When the reaction Ru(PF3)2* → Ru(PF3)* + PF3* on Ru/Si-terminated CsCl-type RuSi(110) precovered with 14.4 Si per nm² (in-plane cell area 0.97 nm²) is calculated with r2SCAN+rVV10//rev-vdW-DF2 (remark: the same calculation in rev-vdW-DF2 missed its lab check on clean surfaces' barriers; an adsorbed state may be short-lived; the barrier may be too high, as the path starts above the reactants' lowest state; the surface itself rearranges), the reverse activation barrier from the separately adsorbed products is 1.15 eV.